Calculated properties

## Co(tmeda)Cl2 adsorbed on Co/Si-terminated CoSi(100) precovered with 5.1 CH3 per nm², 1.56 nm² cell, tmeda: tetramethylethylenediamine
rev-vdW-DF2 results
net atoms-in-molecules (AIM) charge of the adsorbate: -0.55 e
adsorption-induced work function change: -0.10 eV
largest harmonic frequency of the adsorbed species: 3065 cm⁻¹

## adsorbed AlCl3 on Al3Sc(111) (mixed Al/Sc termination, I precoverage 5.2 nm⁻²), simulation cell of 1.16 nm² in the surface plane
rev-vdW-DF2 results
net atoms-in-molecules (AIM) charge of the adsorbate: -0.12 e
adsorption-induced work function change: 0.92 eV
largest harmonic frequency of the adsorbed species: 541 cm⁻¹

## CH$_{3}$ adsorbed on the CH$_{2}$CHCH$_{2}$-precovered Si-terminated CoSi$_{2}$(111) surface (6.3 CH$_{2}$CHCH$_{2}$/nm²), 1.12 nm² of surface per periodic cell
rev-vdW-DF2 results
remark: the surface itself rearranges; the search may have missed a lower arrangement of the layer
net atoms-in-molecules (AIM) charge of the adsorbate: -0.66 e
adsorption-induced work function change: 0.07 eV
largest harmonic frequency of the adsorbed species: 3065 cm⁻¹

## MoO$_{2}$Br$_{2}$ on Mo(321) with 5.4 preadsorbed Si atoms per nm², 1.11 nm² of surface per periodic cell
rev-vdW-DF2 results
remark: it may split as it lands
net atoms-in-molecules (AIM) charge of the adsorbate: -2.55 e
adsorption-induced work function change: 0.09 eV
largest harmonic frequency of the adsorbed species: 582 cm⁻¹

## clean monoclinic HfO$_{2}$(001) substrate after N$_{2}$H$_{4}$ adsorption, 0.95 intact molecules per nm²
r2SCAN+rVV10 results
remark: the surface is metastable, as it has a lower form
net QTAIM charge of the adsorbate: 0.12 e
vacuum-level change caused by the adsorbate: -1.27 eV

## CH3 adsorbed on Si-terminated MnP-type RhSi(011) (axes b < a < c) precovered with 4.4 PF3 per nm², 1.58 nm² cell
rev-vdW-DF2 results
net atoms-in-molecules (AIM) charge of the adsorbate: -0.58 e
adsorption-induced work function change: -0.04 eV
largest harmonic frequency of the adsorbed species: 3078 cm⁻¹

## Zn(C2H5)2 adsorbate on the bare Ru(10$\bar{1}$0) surface, 1.09 intact molecules per nm²
r2SCAN+rVV10 results
remark: at best metastable, as a reacted form is lower in r2SCAN+rVV10
net QTAIM charge of the adsorbate: -0.02 e
work function change upon adsorption: -1.10 eV

## CH$_{2}$OH adsorbed on Rh(111) precovered with 2.5 Me-amd per nm², 1.57 nm² cell, Me-amd: N,N'-dimethylacetamidinate
rev-vdW-DF2 results
net atoms-in-molecules (AIM) charge of the adsorbate: -0.13 e
adsorption-induced work function change: -0.05 eV
largest harmonic frequency of the adsorbed species: 3299 cm⁻¹